- clean NiAl(110), O atom (bonded to C; one of 2 alike) of intact adsorbed CoCp(CO)2, adsorbate coverage of 1.08 per nm²: PBEsol ΔSCF on r2SCAN+rVV10 geometries (remark: not checked against measurements) core-level O 1s binding-energy shift (relative to O bonded to C in gaseous CoCp(CO)2, after adding the adsorbate-free surface's work function) -2.90 eV
- In-Ga-Zn oxide (amorphous, 4:1:1 metal atomic ratio), O atom (neighbours Ga at 1.90 Å (which has 4 O), In at 2.23 Å (5 O), In at 2.26 Å (6 O), In at 2.28 Å (6 O); 3.59 Å from the defect) at an O vacancy holding one H (charge -1; as H on metal; the missing O was bonded to 1 In and 2 Ga; nearest metals Zn at 1.7 Å, In at 1.8 Å, In at 2.3 Å, In at 2.4 Å and Ga at 3.5 Å): HSE06 ΔSCF on r2SCAN geometries (remark: not checked against measurements; a learned potential made the glass; metals trap two of the electrons, and in HSE06 such forms are almost never as stable as charge +1; without the cell's charged background, about 0.2 eV higher per unit of positive charge) oxygen 1s core-level binding energy minus its mean value in the film without defects -0.25 eV
- amorphous In-Zn mixed oxide with a molar In-to-Zn ratio of 1:1, O atom (neighbours Zn at 1.96 Å (which has 4 O), Zn at 2.03 Å (4 O), In at 2.05 Å (5 O), In at 2.42 Å (3 O); 3.21 Å from the defect) at an O vacancy holding one H (charge -1; as H on metal; the missing O was bonded to 1 In and 3 Zn; nearest metals Zn at 1.8 Å, Zn at 2.1 Å, In at 2.2 Å, Zn at 2.4 Å and Zn at 3.3 Å): r2SCAN ΔSCF (remark: not checked against measurements; a learned potential made the glass; it may ionize in a larger cell; metals trap two of the electrons, and in HSE06 such forms are almost never as stable as charge +1; without the cell's charged background, about 0.2 eV higher per unit of positive charge) oxygen 1s core-level binding energy minus its mean value in the film without defects 0.16 eV
- clean RuAl(110), O atom (bonded to C, and to Ru of the surface; one of 2 alike) of intact adsorbed Co(CO)3(NO), adsorbate coverage of 1.00 per nm²: RPBE ΔSCF on r2SCAN+rVV10 geometries (remark: not checked against measurements; at best metastable, as a reacted form is lower) O 1s XPS chemical shift referenced to O bonded to C in the free Co(CO)3(NO) molecule after addition of the adsorbate-free surface's work function -4.39 eV
- Ru(0001) slab with an ordered (2×2) overlayer of O adatoms in threefold hcp positions (¼ monolayer), O atom (bonded to C, and to Ru of the surface) of intact adsorbed acetone, adsorbate coverage of 0.99 per nm²: r2SCAN ΔSCF on r2SCAN+rVV10 geometries (remark: not checked against measurements) core-level O 1s binding-energy shift (relative to O bonded to C in gaseous acetone, after adding the adsorbate-free surface's work function) -0.61 eV, initial-state part of the O 1s shift (relative to O bonded to C in gaseous acetone, after adding the adsorbate-free surface's work function) 2.69 eV, final-state (screening) part of the O 1s shift (relative to O bonded to C in gaseous acetone, after adding the adsorbate-free surface's work function) -3.30 eV
- α-aluminium oxide, Pd at the Al position (Pd_Al), charge +1, atom: O with 3 Al at 1.86 to 1.98 Å and 1 Pd at 1.98 Å, 2.0 Å from the defect: HSE06 ΔSCF on r2SCAN geometries (remark: such values missed their lab check) O 1s core-level shift relative to the perfect crystal 0.54 eV
- bare Si(100) in the p(2×2) buckled-dimer reconstruction, O atom (bonded to C and Si, and to Si of the surface) of intact adsorbed SiMe3(OMe), adsorbate coverage of 0.85 per nm²: PBEsol ΔSCF on r2SCAN+rVV10 geometries (remark: not checked against measurements; at best metastable, as a reacted form is lower) core-level O 1s binding-energy shift (relative to O bonded to C and Si in gaseous SiMe3(OMe)) 1.17 eV
- amorphous In-Zn mixed oxide with a molar In-to-Zn ratio of 1:3, O atom (neighbours Zn at 1.92 Å (which has 4 O), In at 2.09 Å (6 O), In at 2.15 Å (5 O)), pristine, quenched model 1: HSE06 ΔSCF on r2SCAN geometries (remark: not checked against measurements; a learned potential made the glass) oxygen 1s core-level binding energy minus its mean value in the film without defects -0.66 eV
- In-Ga-Zn oxide (amorphous, 1:2:1 metal atomic ratio), O atom (of a hydroxyl; neighbours Ga at 1.85 Å (which has 4 O), In at 2.13 Å (5 O); H at 0.999 Å; 1.0 Å from the defect) at interstitial H (charge -1; as a hydroxyl; nearest metals Ga at 2.5 Å, Ga at 2.6 Å, Ga at 2.6 Å, In at 2.7 Å and Ga at 3.4 Å): LAK ΔSCF on r2SCAN geometries (remark: a learned potential made the glass; metals trap two of the electrons, and in HSE06 such forms are almost never as stable as charge +1; includes a lasting rearrangement of the glass; without the cell's charged background, about 0.2 eV higher per unit of positive charge) oxygen 1s core-level binding energy minus its mean value in the film without defects 1.18 eV
- amorphous In-Ga-Zn oxide (In:Ga:Zn = 3:1:2), O atom (of a hydroxyl; neighbours Zn at 2.01 Å (which has 4 O), Ga at 2.04 Å (5 O), Zn at 2.23 Å (5 O); H at 0.987 Å; 0.99 Å from the defect) at interstitial H (charge +1; as a hydroxyl; nearest metals In at 2.5 Å, Zn at 2.5 Å, Zn at 2.5 Å, Ga at 2.7 Å and Ga at 3.0 Å): r2SCAN ΔSCF (remark: a learned potential made the glass; without the cell's charged background, about 0.2 eV higher per unit of positive charge) oxygen 1s core-level binding energy minus its mean value in the film without defects 1.36 eV
- underdense amorphous InGaZnO4 of density 4.75 g/cm³, O atom (neighbours Ga at 1.82 Å (which has 4 O), Zn at 1.92 Å (4 O), In at 2.05 Å (5 O)), pristine, quenched model 3: HSE06 ΔSCF on r2SCAN geometries (remark: not checked against measurements; a learned potential made the glass) oxygen 1s core-level binding energy minus its mean value in the film without defects 0.00 eV
- SiO2/Si(110) interface, O atom (bonded to 2 Si at 1.59 to 1.72 Å with an angle of 131°; 2.3 Å from the defect's centre; 1.2 Å into the amorphous SiO2 from the interface) at interstitial H (charge -1; 0.1 Å into the Si from the interface) in a stack: PBEsol ΔSCF on HSE06 geometries (remark: atoms' shifts narrowly missed their lab check; one small model of the interface) XPS binding-energy shift of O 1s from the same atom's defect-free value -1.12 eV, O 1s initial-state shift referenced to the same atom without the defect -1.07 eV, contribution of final-state screening to the oxygen 1s XPS shift compared with the same atom without the defect -0.05 eV
- 4H-carborundum, complex of O at the C position and O at the C position (O_C–O_C), 4H polytype, charge +2, on the C site with 4 Si at 1.88 to 1.90 Å, atom: O with 3 Si at 1.80 to 1.83 Å, part of the defect: r2SCAN ΔSCF (remark: such values missed their lab check) O 1s XPS chemical shift vs. O on the C site (q = +2) -0.59 eV, initial-state contribution to the O 1s core-level shift relative to substitutional O on the C site in charge state +2 -1.07 eV, O 1s XPS shift due to final-state effects (referenced to oxygen substituting for carbon in the +2 charge state) 0.48 eV
- amorphous SiO2 on β-Ga2O3(010), O atom (bonded to 2 Ga at 1.77 to 1.79 Å with an angle of 118°; 0.8 Å into the β-Ga2O3 from the interface) in a stack: PBEsol ΔSCF on HSE06 geometries (remark: atoms' shifts narrowly missed their lab check; one small model of the interface) ΔEB(O 1s) relative to the average inside β-Ga2O3 -1.18 eV, initial-state part of the O 1s shift (relative to the mean line inside the β-Ga2O3) -1.31 eV, final-state (screening) part of the O 1s shift (relative to the mean line inside the β-Ga2O3) 0.13 eV
- amorphous HfO2 and amorphous SiO2 between TiN(001) electrodes with 1.7 more O per nm², O atom (bonded to 3 Hf at 2.05 to 2.25 Å; 2.9 Å from the defect's centre; 4.3 Å into the amorphous HfO2 from the electrode's outer plane) at interstitial O (2.0 Å into the amorphous HfO2 from the electrode's outer plane) in a stack: LAK ΔSCF on r2SCAN geometries (remark: atoms' shifts narrowly missed their lab check; one small model of the interface; includes a wider rearrangement of the stack; atoms move off their sites) XPS binding-energy shift of O 1s from the same atom's defect-free value -0.22 eV
- α-cristobalite SiO2(101) with 4.9 single silanols per nm², O atom (in C3H9O3Si; bonded to C and Si; accepting an H bond from O; one of 3 alike) of the adsorbed product of the step O-H* + SiPh(OMe)3 → O-Si(OMe)3* + C6H6, coverage 0.61 per nm²: r2SCAN ΔSCF on r2SCAN+rVV10 geometries (remark: not checked against measurements; the product may have lower forms) core-level O 1s binding-energy shift (relative to O bonded to C and Si in gaseous SiPh(OMe)3) 0.70 eV, initial-state part of the O 1s shift (relative to O bonded to C and Si in gaseous SiPh(OMe)3) 1.27 eV, final-state (screening) part of the O 1s shift (relative to O bonded to C and Si in gaseous SiPh(OMe)3) -0.57 eV
- amorphous SiO2 film on a monolayer of MoS2, O atom (bonded to 1 Si at 1.54 Å; 0.0 Å from the defect's centre; 0.7 Å into the amorphous SiO2 from the interface) at an O dangling bond (backed by one Si) (charge -1; 0.7 Å into the amorphous SiO2 from the interface) in a stack: PBEsol ΔSCF on HSE06+D3(BJ) geometries (remark: atoms' shifts narrowly missed their lab check; one small model of the interface) O 1s core-level shift with respect to the mean binding energy in the interior of a-SiO2 without the defect -4.93 eV, initial-state component of the O 1s binding-energy shift, referenced to the average peak position inside the pristine a-SiO2 -3.57 eV, O 1s final-state shift, referenced to the mean peak position in the interior of the pristine amorphous SiO2 -1.36 eV
- HfO2/SiO2 on Si(001) (model 2), O atom (bonded to 4 Hf at 2.13 to 2.44 Å; 0.8 Å into the amorphous HfO2 from the SiO2/HfO2 interface nearest the channel's upper face) in a stack: PBEsol ΔSCF on HSE06 geometries (remark: atoms' shifts narrowly missed their lab check; one small model of the interface; a final state kept from drawing electrons into an empty level; includes this model's interface dipole) O 1s core-level shift (CLS) from the average BE inside the amorphous SiO2 covering the channel's upper face -0.96 eV, initial-state part of ΔEB(O 1s) w.r.t. the mean EB of interior sites in the amorphous SiO2 atop the channel 0.28 eV, core-hole relaxation part of the O 1s chemical shift with respect to the interior average of the amorphous SiO2 on the channel's upper surface -1.24 eV
- amorphous ZrO2 on amorphous Al2O3, O atom (bonded to 4 Al at 1.79 to 2.06 Å; 4.5 Å from the defect's centre; 4.1 Å into the amorphous Al2O3 from the interface) at an O vacancy (charge 0; 3.1 Å into the amorphous Al2O3 from the interface) in a stack: HSE06 ΔSCF (remark: atoms' shifts narrowly missed their lab check; one small model of the interface; includes a wider rearrangement of the stack; includes this model's interface dipole) O 1s core-level shift with respect to the mean binding energy in the interior of a-ZrO2 without the defect 2.00 eV
- amorphous In-Zn mixed oxide with a molar In-to-Zn ratio of 1:5, O atom (of those within 4 Å) whose 1s level changes most at an O vacancy (charge 0): LAK ΔSCF on r2SCAN geometries (remark: not checked against measurements; a learned potential made the glass; some sites may ionize in a larger cell) O 1s BE shift vs. the defect-free film's O mean (average of 8 sites) 0.09 eV, O 1s core-level binding energy shift relative to the O average in the defect-free film (minimum over 8 sites) -0.56 eV, highest O 1s core-level shift among 8 sites, relative to the mean O 1s binding energy of the defect-free film 0.51 eV, 1σ spread of the O 1s core-level binding-energy shift over 8 sites 0.31 eV, O 1s core-level shift (CLS) from the mean O 1s binding energy of the defect-free film, averaged over the 3 sites with 1 In and 3 Zn nearest neighbours 0.32 eV, O 1s ⟨ΔEb⟩ over the 3 sites with bonds to 4 Zn (zero at the mean O binding energy of the film without defects) 0.06 eV
- cubic indium sesquioxide, S at the O position (S_O), charge 0, atom: O with 4 In at 2.11 to 2.25 Å, 4.3 Å from the defect: HSE06 ΔSCF on r2SCAN geometries (remark: such values missed their lab check) O 1s core-level shift relative to the perfect crystal 0.26 eV
- TiN(001)/HfO2(010)/TiN(001) heterostructure with HfO2 in the monoclinic phase, O atom (bonded to 2 Hf at 1.95 to 1.97 Å with an angle of 108°; 2.7 Å from the defect's centre; 4.3 Å into the monoclinic HfO2(010) from the electrode's outer plane) at interstitial O (2.1 Å into the monoclinic HfO2(010) from the electrode's outer plane) in a stack: PBEsol ΔSCF on r2SCAN geometries (remark: atoms' shifts narrowly missed their lab check; one small model of the interface; the stack has a lower, rebuilt form; includes a wider rearrangement of the stack; atoms move off their sites; the shift's zero is unsure by a few tenths of an eV) ΔEB(O 1s) with respect to the mean EB 3 to 5.5 Å from the metal in monoclinic HfO2(010) without the defect -1.14 eV, initial-state component of the O 1s CLS vs. the mean line in pristine m-HfO2(010) at 3–5.5 Å from the metal -1.09 eV, final-state (screening) component of the O 1s binding-energy shift with respect to the mean peak position 3–5.5 Å from the metal in monoclinic HfO2(010) without the defect -0.05 eV
- In-Ga-Zn oxide (amorphous, 10:1:1 metal atomic ratio), O atom (neighbours In at 2.15 Å (which has 6 O), In at 2.22 Å (6 O), In at 2.26 Å (6 O), In at 2.34 Å (5 O); 3.87 Å from the defect) at an O vacancy (charge +2; the missing O was bonded to 3 In and 1 Zn; nearest metals In at 2.5 Å, In at 2.5 Å, In at 2.6 Å, Zn at 2.7 Å and In at 3.3 Å): r2SCAN ΔSCF (remark: not checked against measurements; a learned potential made the glass; without the cell's charged background, about 0.2 eV higher per unit of positive charge) oxygen 1s core-level binding energy minus its mean value in the film without defects 0.01 eV
- amorphous Ga-Zn oxide (Ga:Zn = 1:1), O atom (neighbours Ga at 1.82 Å (which has 3 O), Ga at 1.89 Å (4 O), Zn at 1.93 Å (3 O); 2.92 Å from the defect) at an O vacancy (charge +2; the missing O was bonded to 2 Ga and 2 Zn; nearest metals Ga at 2.5 Å, Zn at 2.6 Å, Zn at 3.0 Å, Ga at 3.1 Å and Zn at 3.1 Å): LAK ΔSCF on r2SCAN geometries (remark: not checked against measurements; a learned potential made the glass; without the cell's charged background, about 0.2 eV higher per unit of positive charge) oxygen 1s core-level binding energy minus its mean value in the film without defects 1.10 eV